DFT results

Crystal	Symmetry	Case	Theory	Result
NbSeTe	P3m1	-1.2% biaxial strain in the (0001) plane	PBE+D3(BJ)	lattice constant a 3.480 Å; lattice constant c 25.80 Å; density 7.350 g/cm³; mean distance to the nearest neighbour 2.668 Å; shortest distance from Se to its first shell of neighbours 2.590 Å; longest distance from Se to its first shell of neighbours 2.614 Å
Sr2TiZrO6	P4/mmm	-	GGA-PBEsol	lattice constant a 4.032 Å; lattice constant c 7.997 Å; density 5.241 g/cm³; mean distance to the nearest neighbour 2.132 Å
SnSi₅Ge₆	#8	-	r²SCAN	lattice constant a 17.39 Å; lattice constant b 3.983 Å; lattice constant c 7.973 Å; density 4.294 g/cm³; mean distance to the nearest neighbour 2.412 Å; β of the conventional cell 103.3 °
TiPtSe₂Te₂	#6	-	PBE+D3(BJ)	lattice constant a 5.946 Å; lattice constant b 3.733 Å; lattice constant c 6.146 Å; density 7.986 g/cm³; mean distance to the nearest neighbour 2.579 Å; β of the conventional cell 90.63 °